First-principles data

## (1 0 1) Ca5Au3 surface (space group I4/mcm, #140), a half-occupied layer of Ca termination above Ca and Au
r2SCAN meta-GGA results
WF: 2.76 eV

## Ca3Ni4Si4 (space group I-43m), (110) surface, ending in CaNi2Si2 over Ni
r2SCAN meta-GGA results
WF: 3.50 eV

## (1 0 0) Zr6In2N surface (space group Fm-3m, #225), Zr2In2 termination above Zr4N
r2SCAN meta-GGA results
WF: 3.55 eV

## (1 0 1) BaCe2FeS5 surface (space group I4/mcm, #140), a half-occupied layer of S termination above S, Ce and S
r2SCAN meta-GGA results
WF: 4.59 eV

## (1 0 0) LaMnSiN surface (space group P4/nmm, #129), LaMnSiN termination above LaMnSiN
r2SCAN meta-GGA results
WF: 3.28 eV

## (0 1 1) Ce2CrN3 surface (space group Immm, #71), a half-occupied layer of N termination above Cr
r2SCAN meta-GGA results
WF: 3.79 eV

## (2 1 1) Ca3Ni4In4 surface (space group I-43m, #217), NiIn (out of CaNiIn) termination above 2 Ni
r2SCAN meta-GGA results
WF: 3.83 eV

## (1 1 2) YNiGa4 surface (space group Cmcm, #63), Ga termination above Ni
r2SCAN meta-GGA results
WF: 4.21 eV

## (0 1 0) TiRu3O8 surface (space group Immm, #71), O termination above O and TiRu3O4
r2SCAN meta-GGA results
WF: 5.96 eV

## Y2BiO5 (space group P21/c), (102) surface, ending in YBi over 10 O
r2SCAN meta-GGA results
WF: 3.99 eV

## (11-20) SrRh6SiAs3 surface (space group P-6m2, #187), As termination above 2 Rh
r2SCAN meta-GGA results
WF: 4.04 eV

## (1 1 1) Heusler Co2ZnGe surface, a half-occupied layer of Zn termination above Co
r2SCAN meta-GGA results
WF: 4.25 eV

## (10-12) Sc2Fe3Si surface (space group P63/mmc, #194), Sc termination above 2 Fe, Sc and Fe
r2SCAN meta-GGA results
WF: 3.32 eV

## CaCo2Si2 (space group I4/mmm), (001) surface, ending in half a plane of Ca over Si
r2SCAN meta-GGA results
WF: 1.93 eV

## (0 0 1) V2Rh3Ir3 surface (space group Amm2, #38), 2 Rh termination above VRh
r2SCAN meta-GGA results
WF: 4.83 eV

## Fe5Co6Al (space group Immm), (011) surface, ending in Co over Fe, Co, Fe and Co
r2SCAN meta-GGA results
WF: 3.87 eV

## (2 0 -1) Sc2Cr4Al3C3 surface (space group C2/c, #15), C termination above Cr, Cr, C and Sc
r2SCAN meta-GGA results
WF: 4.04 eV

## (0001) MAX-phase Mo2GaC surface, Ga termination above Mo
r2SCAN meta-GGA results
WF: 4.61 eV

## (1 1 0) Y5Rh4Ir surface (space group P4/mmm, #123), Y5Rh4Ir termination above Y5Rh4Ir
r2SCAN meta-GGA results
WF: 3.61 eV

## (0 0 1) Y2PtS surface (space group Cmcm, #63), Y2PtS termination above Y2PtS
r2SCAN meta-GGA results
WF: 3.27 eV

## (1 0 0) CaSn3 surface (space group Pm-3m, #221), a half-occupied layer of Sn termination above CaSn
r2SCAN meta-GGA results
WF: 4.29 eV

## (0001) BaAg5 surface (space group P6/mmm, #191), 3 Ag termination above BaAg2
r2SCAN meta-GGA results
WF: 4.08 eV

## (1 0 0) Mo2Cu3Ga8 surface (space group I-43d, #220), a half-occupied layer of Cu termination above Mo2Cu
r2SCAN meta-GGA results
WF: 4.05 eV

## (1 1 0) γ′-Pt3Al surface, 2 Pt termination above PtAl
r2SCAN meta-GGA results
WF: 4.66 eV